DFT results

Compound & Symmetry & System & Theory & Remark & Result \\
\hline
CsHg2TlTeSe3 & P1 & - & GGA-PBEsol & - & effective mass of electrons 0.31 mₑ \\
SrRh$_2$P$_2$ & I4/mmm & P$_\text{Rh}$ (q = 0) center, 25-atom cell, from the pure elements & r²SCAN & - & defect formation enthalpy ΔH$_f$ 2.5 eV \\
Sc$_3$Ru$_2$Ir & - & thin film exposing the (10$\bar{1}$0) face, about 8 Å thick ({211} on the underlying cubic axes), with Co for the outermost Ir & HSE06 & - & net spin moment 0.1 μB/atom \\
ZrSeTe & Cm & Sb substituting for Te (site 1 of 4), 1 in 12 & r2SCAN+D3(BJ) & - & lattice parameter along the a axis 14.70 Å; lattice parameter b 3.863 Å; lattice constant c 13.48 Å; average distance from the dopant site to its 3 nearest neighbors 2.908 Å; atomic volume change ΔΩ/Ω$_0$ -1.075 % \\
WMoSi$_4$C$_6$ & P3m1 & V$_\text{C}$ (q = 0) center (site 2 of 6), 48-atom cell & GGA-PBEsol & - & N(E) within ~0.4 eV of E$_F$ 0.336 states/eV per atom \\
YTaN$_2$O & Pmc2$_1$ & V$_\text{Y}$ (q = 0) center, 40-atom cell & LDA & doubtful: the moment doesn't fit the electron count, so bands are partly filled on this k-mesh & total magnetic moment per cell 1.89 μB; largest on-site spin moment 0.328 μB \\
Co$_2$AgSn$_4$ & R$\bar{3}$m & - & GGA-PBEsol & - & softest optical mode frequency at q = 0 (negative if unstable) 77.57 cm^-1 \\
AgCu$_4$Al$_2$ & I4/mmm & (100) slab, 7.5 Å film & vdW-DF2 & - & workfunction 4.1 eV \\
CuTa$_2$O$_6$ & Immm & Li$_\text{Cu}$ center (site 2 of 2), 1 in 4 & r²SCAN & - & lattice parameter along the a axis 7.429 Å; lattice parameter b 7.550 Å; lattice constant c 7.563 Å; average distance from the dopant site to its 4 nearest neighbors 2.057 Å; atomic volume change ΔΩ/Ω$_0$ -0.281 % \\
Hf$_4$PdCu & Cmmm & V$_\text{Cu}$ (q = 0) center, 36-atom cell, from the pure elements & PET-MAD-S 1.6 (machine-learned potential) & - & defect formation enthalpy ΔH$_f$ 1.0 eV \\
MgCd$_4$Zn$_3$O$_8$ & P3m1 & V$_\text{Zn}$ (q = 0) center (site 1 of 3), 48-atom cell, from the pure elements & GGA-PBEsol & - & defect formation enthalpy ΔH$_f$ 5.4 eV \\
Ca$_3$YNi$_8$ & Cm & Ca$_\text{Ni}$ (q = 0) center (site 2 of 4), 36-atom cell & LDA & - & N(E) within ~0.4 eV of E$_F$ 0.784 states/eV per atom \\
Al6PAs5 & C222 & Te substituting for As (site 1 of 3), 1 in 10 & r2SCAN+rVV10 & - & calculated maximum gap around the Fermi energy 1.497 eV; calculated energy separation between the highest filled and lowest empty states 0.000 eV \\
Co$_2$AgAl$_3$ & P4/mmm & Al$_\text{Co}$ (q = 0) center, 24-atom cell, from the pure elements & GGA-PBEsol & - & defect formation enthalpy ΔH$_f$ 1.9 eV \\
UPb$_2$TeO$_8$ & P2$_1$/c & (001) slab, 7.9 Å film & HSE06 & - & valence band maximum below the vacuum level 6.7 eV \\
1T-PtSe$_2$ & P$\bar{3}$m1 & Mg$_\text{Pt}$ center, 1 in 9 & r2SCAN+D3(BJ) & - & lattice parameter along the a axis 3.745 Å; lattice constant c 5.213 Å; average distance from the dopant site to its 6 nearest neighbors 2.621 Å; atomic volume change ΔΩ/Ω$_0$ -0.112 % \\
Na$_3$Li$_2$SbO$_5$ & Cm & - & r²SCAN & - & effective mass of electrons 0.43 mₑ \\
CaP$_3$ & - & thin film exposing the (110) face, about 11 Å thick, with As for the outermost P & r²SCAN & - & workfunction 4.2 eV \\
Ca$_2$MnO$_4$ & Pbam & (010) slab, 9.2 Å film & r2SCAN+rVV10 & doubtful: it includes the strain energy of another functional's geometry & E$_{surf}$ 2.0 J/m² \\
TaWN$_2$ & Cmc2$_1$ & Bi$_\text{Ta}$ center, 1 in 8 & r2SCAN+rVV10+SOC & - & N(E) within ~0.4 eV of E$_F$ 0.343 states/eV per atom \\
Mg2PbS3 & - & (11-20) film, about 8 Å thick (on the ordered crystal's own axes), with Zn for the outermost Pb & GGA-PBEsol & - & calculated direct band gap 1.380 eV \\
Mg$_2$Cd$_3$Se$_2$Te$_3$ & Imm2 & (010) slab, 8.9 Å film & LDA & doubtful: it includes the strain energy of another functional's geometry & E$_{surf}$ 0.4 J/m² \\
WMo$_3$C$_4$ & Pmn2$_1$ & (100) slab, 7.2 Å film & HSE06 & - & calculated bandgap 0.0 eV \\
Ca$_2$LaAgF$_8$ & I4/mmm & Ag$_\text{Ca}$ (q = 0) center, 24-atom cell & r²SCAN & - & mean outward displacement of first-shell atoms from the defect site 0.115 Å; largest atomic shift in the host crystal 0.203 Å \\
MgV$_2$O$_2$F$_8$ & - & Vac$_\text{F}$ (q = 0) center (site 2 of 3) in a sheet, 26-atom cell & r2SCAN+D3(BJ)-ATM & - & total magnetic moment per cell 1 μB; largest on-site spin moment 0.412 μB \\
Hf$_2$Se & - & thin film exposing the (0001) face, about 12 Å thick, with Zr for the outermost Hf & LDA & - & N(E) within ~0.2 eV of E$_F$ 1.210 states/eV per atom \\
HfMoN2 & Pnma & (100) surface, 10.9 Å film & HSE06 & - & calculated bandgap 0.0 eV \\
Sr$_2$CdAs$_2$ & Cmc2$_1$ & V$_\text{Sr}$ (q = 0) center (5-fold site), 30-atom cell, from the pure elements & GGA-PBEsol & - & defect formation enthalpy ΔH$_f$ 4.4 eV \\
La$_3$AlO$_6$ & Cmc2$_1$ & Br$_\text{O}$ center (site 3 of 4), 1 in 24 & RS-DDH & - & calculated maximum gap around the Fermi energy 3.549 eV; calculated energy separation between the highest filled and lowest empty states 2.582 eV; total magnetic moment per cell 1 μB; largest on-site spin moment 0.059 μB \\
Hg3Zn2Se2Te3 & Cm & (010) surface, 4.3 Å film & PET-OMAD-S (machine-learned potential) & - & E$_{surf}$ 0.2 J/m² \\
ScAlTa2O8 & P1 & - & r²SCAN & - & formation energy per atom -3.3 eV per atom \\
MnFe & R$\bar{3}$m & (11$\bar{2}$0) slab, 6.1 Å film & MS1 & doubtful & workfunction 3.8 eV \\